| formula | symmetry | functional | shear modulus [GPa] | Young's modulus [GPa] | experimental value |
|---|---|---|---|---|---|
| CsCu3O4 | P4/mmm | r²SCAN+rVV10 | 25 | 64 | - |
| IrBe2 | Pnma | DFT (PBE) | 116.5 | 294 | - |
| cesium hexafluoroantimonate | R-3, rhombohedral | r2SCAN meta-GGA | 7 | 18 | - |
| lithium metaborate | P2_12_12_1, orthorhombic | r2SCAN meta-GGA | 32 | 75 | - |
| In8RhSc2 | P4/mmm, tetragonal | r2SCAN meta-GGA | 30 | 79 | - |
| yttrium hydride oxide | Pnma, orthorhombic | r2SCAN meta-GGA | 71 | 179 | - |
| BeNiSi | F-43m, cubic | DFT (PBE) | 32 | 90 | - |
| Hf2Al4C5 | R-3m | r2SCAN meta-GGA | 144.3 | 348 | - |
| NbRbO2S | P4mm, tetragonal | r²SCAN+rVV10 | 33 | 87 | - |
| CaAuZn | Pnma | DFT (PBE) | 15.5 | 43 | - |
| AgKO | I4/mmm, tetragonal | r²SCAN+rVV10 | 15 | 38 | - |
| TiAlKO4 | I-4, tetragonal | r2SCAN meta-GGA | 13 | 35 | - |
| Co2ReVSi2 | Imm2, orthorhombic | r2SCAN meta-GGA | 173.5 | 433 | - |
| bismuth orthoborate | P2_1, monoclinic | r²SCAN+rVV10 | 30 | 67 | - |
| MnK2Br6 | I4/m, tetragonal | r²SCAN+rVV10 | 6 | 17 | - |
| Ir3Pt2B3 | P3m1 | r2SCAN meta-GGA | 34.9 | 100 | - |
| L21 AlNbNi2 | - | r2SCAN meta-GGA | 61 | 165 | - |
| EuB3O6 | R3 | r2SCAN meta-GGA | 102.3 | 254 | - |
| Co2HfSi2 | I4/mmm, tetragonal | DFT (PBE) | 108 | 272 | - |
| LiPaO3 | Pmmn | r2SCAN meta-GGA | 75 | 198 | - |
| In5AgS8 | F-43m, cubic | r2SCAN meta-GGA | 22 | 61 | - |
| Gd2InGe2 | P4/mbm | r2SCAN meta-GGA | 38 | 95 | - |
| ScNaSe2 | R-3m, rhombohedral | r²SCAN+rVV10 | 33 | 82 | - |
| titanium dioxide(B) | C2/m, monoclinic | r²SCAN+rVV10 | 67 | 182 | TiO2 (phase not stated): Young's modulus 282 GPa (ceramic, 298 K, extrapolated to zero porosity); TiO2 (rutile, P42/mnm): shear modulus 110 GPa (298 K) |